Computed values

## loss of one F atom from adsorbed BF2 to the Ru(0001) surface, leaving BF* and F*
harmonic transition-state theory on RPBE//rev-vdW-DF2 results
log10 of the forward rate constant in s⁻¹ (200 °C): 4.9
log10 of the forward rate constant in s⁻¹ (300 °C): 6.3
log10 of the forward rate constant in s⁻¹ (400 °C): 7.3
log10 of the backward rate constant in s⁻¹ (300 °C, per site at unit coverages): 8.3

## the reaction SiH2OC(CH3)(CHC(CH3)(O))* → acac* + SiH2* on Mo(321), acac: acetylacetonate
harmonic transition-state theory on optB88-vdW//rev-vdW-DF2 results
remark: the same calculation in rev-vdW-DF2 missed its lab check on barriers
log10 of the forward rate constant in s⁻¹ (200 °C): 8.0
log10 of the forward rate constant in s⁻¹ (300 °C): 9.0
log10 of the forward rate constant in s⁻¹ (400 °C): 9.7
log10 of the backward rate constant in s⁻¹ (300 °C, per site at unit coverages): 2.7

## H loss from cyclo[C(CH2CH3)(O)CHCHCHCH]* to the surface, giving cyclo[C(CH2CH3)(O)CHCCHCH]* + H*, on Rh(211)
harmonic transition-state theory on optB88-vdW//rev-vdW-DF2 results
remark: the same calculation in rev-vdW-DF2 missed its lab check on barriers
log10 of the forward rate constant in s⁻¹ (200 °C): 4.6
log10 of the forward rate constant in s⁻¹ (300 °C): 6.1
log10 of the forward rate constant in s⁻¹ (400 °C): 7.2
log10 of the backward rate constant in s⁻¹ (300 °C, per site at unit coverages): 7.3

## surface reaction CH3CH(CH2)NC* + O* ⟶ CH3C(CH2)NC* + OH* on the Ni(111) slab
harmonic transition-state theory on optB88-vdW//rev-vdW-DF2 results
remark: the same calculation in rev-vdW-DF2 missed its lab check on barriers
log10 of the forward rate constant in s⁻¹ (200 °C, per site at unit coverages): 3.4
log10 of the forward rate constant in s⁻¹ (300 °C, per site at unit coverages): 5.1
log10 of the forward rate constant in s⁻¹ (400 °C, per site at unit coverages): 6.2
log10 of the backward rate constant in s⁻¹ (300 °C, per site at unit coverages): 4.9

## SiF3I* → SiF2I* + F* on Ni/Si-terminated NiSi(111)
harmonic transition-state theory on optB88-vdW//rev-vdW-DF2 results
remark: the same calculation in rev-vdW-DF2 missed its lab check on barriers; only an estimate, as no saddle converged
log10 of the forward rate constant in s⁻¹ (200 °C): 7.8
log10 of the forward rate constant in s⁻¹ (300 °C): 8.5
log10 of the forward rate constant in s⁻¹ (400 °C): 9.0
log10 of the backward rate constant in s⁻¹ (300 °C, per site at unit coverages): -2.1
log10 of the reaction probability per collision from the gas (300 °C): -3.9

## reaction SiH3SiH2* → SiH3* + SiH2* on Mo/Si-terminated tetragonal MoSi2(110)
harmonic transition-state theory on RPBE//rev-vdW-DF2 results
remark: an adsorbate has partly split
log10 of the forward rate constant in s⁻¹ (200 °C): 7.0
log10 of the forward rate constant in s⁻¹ (300 °C): 8.1
log10 of the forward rate constant in s⁻¹ (400 °C): 8.8

## loss of one H atom from adsorbed CH3C(CH)O to the Cu(111) surface, leaving CH3C(C)O* and H*
harmonic transition-state theory on optB88-vdW//rev-vdW-DF2 results
remark: the same calculation in rev-vdW-DF2 missed its lab check on barriers
log10 of the forward rate constant in s⁻¹ (200 °C): -1.2
log10 of the forward rate constant in s⁻¹ (300 °C): 1.3
log10 of the forward rate constant in s⁻¹ (400 °C): 3.1
log10 of the backward rate constant in s⁻¹ (300 °C, per site at unit coverages): 7.9

## H loss from cyclo[C(CH3)CH2CH2CH2CH2]* to the surface, giving cyclo[C(CH3)CH2CH2CH2CH]* + H*, on Al/Sc-terminated Al3Sc(111)
harmonic transition-state theory on r2SCAN+rVV10//rev-vdW-DF2 results
remark: the same calculation in rev-vdW-DF2 missed its lab check on barriers
log10 of the forward rate constant in s⁻¹ (200 °C): 8.4
log10 of the forward rate constant in s⁻¹ (300 °C): 9.3
log10 of the forward rate constant in s⁻¹ (400 °C): 10.0
log10 of the backward rate constant in s⁻¹ (300 °C, per site at unit coverages): 6.1

## ligand dissociation on Al/Ir-terminated IrAl(110) (*Al(CH3CH(CH2)CH3)(Cp) → *Al(Cp) + *CH3CH(CH2)CH3)
harmonic transition-state theory on r2SCAN+rVV10//rev-vdW-DF2 results
remark: the same calculation in rev-vdW-DF2 missed its lab check on barriers; no saddle, as the path falls straight to the products
log10 of the forward rate constant in s⁻¹ (200 °C): -1.1
log10 of the forward rate constant in s⁻¹ (300 °C): 1.5
log10 of the forward rate constant in s⁻¹ (400 °C): 3.4
log10 of the backward rate constant in s⁻¹ (300 °C, per site at unit coverages): 3.6

## reaction HMe-amd* → Me-amd* + H* on Ir(111), HMe-amd: N,N'-dimethylacetamidine, Me-amd: N,N'-dimethylacetamidinate
harmonic transition-state theory on rev-vdW-DF2 results
remark: this method missed its lab check on barriers
log10 of the forward rate constant in s⁻¹ (200 °C): 8.9
log10 of the forward rate constant in s⁻¹ (300 °C): 9.8
log10 of the forward rate constant in s⁻¹ (400 °C): 10.5
log10 of the backward rate constant in s⁻¹ (300 °C, per site at unit coverages): 5.9
log10 of the reaction probability per collision from the gas (300 °C): 0.0

## elementary step C2H5* + * → CH3CH* + H* on C54-TiSi2(111) with Si termination
harmonic transition-state theory on optB88-vdW//rev-vdW-DF2 results
remark: the same calculation in rev-vdW-DF2 missed its lab check on barriers
log10 of the forward rate constant in s⁻¹ (200 °C): 4.4
log10 of the forward rate constant in s⁻¹ (300 °C): 5.8
log10 of the forward rate constant in s⁻¹ (400 °C): 6.9
log10 of the backward rate constant in s⁻¹ (300 °C, per site at unit coverages): 8.8

## the reaction CH3NH2* → CH3NH* + H* on Si-terminated Mo3Si(110)
harmonic transition-state theory on optB88-vdW//rev-vdW-DF2 results
remark: the same calculation in rev-vdW-DF2 missed its lab check on barriers
log10 of the forward rate constant in s⁻¹ (200 °C): 0.5
log10 of the forward rate constant in s⁻¹ (300 °C): 2.8
log10 of the forward rate constant in s⁻¹ (400 °C): 4.4
log10 of the backward rate constant in s⁻¹ (300 °C, per site at unit coverages): 3.7
log10 of the reaction probability per collision from the gas (300 °C): -3.6